{"formula": "rhombohedral ordered Sr1.75Ca0.25As", "sg": "#160", "case": "on the lattice of Sr7CaP4", "xc": "DFT (r2SCAN)", "remark": "without LO-TO splitting", "maximum zone-center phonon frequency (no LO-TO splitting) [cm^-1]": 193}
{"formula": "Ti6Al3C2N", "sg": "Cm", "xc": "DFT (r2SCAN)", "lowest optical-branch frequency at the BZ center (negative for an imaginary mode) [cm^-1]": 173.3}
{"formula": "LuScV2O8", "sg": "I-4m2", "xc": "TASK", "remark": "doubtful", "orientationally averaged effective hole mass (harmonic average) [m₀]": 7.203}
{"formula": "tetragonal FePt2Ni", "sg": "#123", "case": "-2.25% uniaxial strain along [001], other dimensions held", "xc": "HSEsol", "remark": "without LO-TO splitting", "maximum zone-center phonon frequency (no LO-TO splitting) [cm^-1]": 262}
{"formula": "GaAl2P3", "sg": "Immm", "xc": "PET-OMAD-S (machine-learned potential)", "lowest optical-branch frequency at the BZ center (negative for an imaginary mode) [cm^-1]": 93.64}
{"formula": "trigonal Ti2Os", "sg": "#164", "xc": "hybrid DFT (HSE06)", "computed energy gap [eV]": 0.00}
{"formula": "hexagonal IrCuAl2", "sg": "#187", "case": "on the lattice of NiCuAl2", "xc": "DFT (r2SCAN)", "lowest optical-branch frequency at the BZ center (negative for an imaginary mode) [cm^-1]": 95.16, "phonon-limited in-plane resistivity ρab at 300 K [μΩ-cm]": 16.50, "phonon-limited electrical resistivity ρc at 300 K [μΩ-cm]": 7.952, "λep": 0.527, "conduction-electron mean free path at 300 K [nm]": 7.715}
{"formula": "tetragonal CaGe2Al2", "sg": "#129", "xc": "DFT (r2SCAN)", "DOS within ~0.2 eV of EF [states/eV per atom]": 0.306}
{"formula": "MgSc3Mn2", "sg": "P4/mmm", "xc": "PET-OMat-S (machine-learned potential)", "formation energy [eV/atom]": 0.00}
{"formula": "tetragonal CuHg2InTe4", "sg": "#121", "xc": "DFT (r2SCAN)", "G_Hill [GPa]": 17.17, "VRH-averaged elastic modulus E [GPa]": 45.61, "elastic constant C11 [GPa]": 57.72, "elastic constant C12 [GPa]": 37.41, "elastic constant C13 [GPa]": 37.30, "elastic constant C33 [GPa]": 58.56}
{"formula": "ZrIrAuIn", "sg": "F-43m", "xc": "optB88-vdW", "formation energy [eV/atom]": -0.46}
{"formula": "rhombohedral Mg3Cd4S5Se2", "sg": "#160", "xc": "DFT-PBEsol", "CBM effective mass [m₀]": 0.17}